Computed values

TaNiCu4 (F-43m) by r2SCAN -> lowest zone-center optical phonon frequency (negative if imaginary) 87.78 cm-1
MgCdZn3Se5 (R3m), lattice parameters set to MgCdZn3S5 values by r2SCAN -> mean high-frequency relative permittivity 5.900, zero-frequency electronic refractive index (directional average) 2.429, optical birefringence (extraordinary minus ordinary) -0.010